Ag2InGaTe4 in I-4, (101) surface, ending in Te over Ga, Te and In, from the bulk band edges / DFT-HSE06 / CBM depth below vacuum 4.4 eV
monoclinic VTiO4(10-1) surface in P21/c, top layer 2 O, then TiV, from the bulk band edges / DFT-HSE06 / CBM depth below vacuum 5.9 eV
Ag2HgSiS4 in Pmn21, (010) surface, ending in Ag2S2 over SiS, from the bulk band edges / DFT-r2SCAN / CBM depth below vacuum 4.6 eV
krieselite (Al2GeO4F2), (110) surface plane, top layer half a layer of O, then Al, O, O, GeF2, AlO, AlO, GeF2, O, O, Al and 2 O, from the bulk band edges / DFT-HSE06 / CBM depth below vacuum 2.7 eV
hexagonal GaInO3(10-10) surface, top layer GaO2, then In2O2, from the bulk band edges / DFT-HSE06 / CBM depth below vacuum 4.0 eV
AlLuO3 perovskite(001) surface, top layer O, then 2 O and Lu, from the bulk band edges / DFT-r2SCAN / CBM depth below vacuum -0.3 eV
cubic FeKRb2F6(111) surface, top layer half a layer of K, then Rb, from the bulk band edges / r2SCAN+U / CBM depth below vacuum 1.3 eV
γ-Ca2SiO4 in Pnma, (100) surface, ending in Ca over 2 O, from the bulk band edges / DFT-HSE06 / CBM depth below vacuum -0.4 eV
monoclinic Bi3AgO6(10-1) surface in P2/m, top layer half a layer of Bi, then 2 O, from the bulk band edges / DFT-r2SCAN / CBM depth below vacuum 4.7 eV
rhombohedral CrAgSe2(10-14) surface in R3m, top layer half a layer of Ag, then Se, from the bulk band edges / DFT-r2SCAN / CBM depth below vacuum 4.4 eV
monoclinic Al2Ag2Te3Se(110) surface in C2, top layer Se, then Al, from the bulk band edges / DFT-HSE06 / CBM depth below vacuum 3.8 eV
trigonal Ag2SrBaP2(0001) surface in P-3m1, top layer half a layer of Sr, then AgP, from the bulk band edges / DFT-HSE06 (remark: The ionisation energy lies outside the usual range, so it may be wrong) / CBM depth below vacuum 0.5 eV